1. bare Ge(100), with buckled dimers (p(2×2)), reaction AlCl3 → AlCl2* + Cl* (dissociative adsorption), 1.28 nm² cell: r2SCAN+rVV10 (remark: this method missed its lab check on barriers; the saddle may be that of another motion) activation barrier (from the adsorbed state) 0.55 eV, transition-state energy (relative to the separated reactants) -1.23 eV, reverse barrier 0.04 eV, overall barrier (largest rise from any state to a later one) 0.55 eV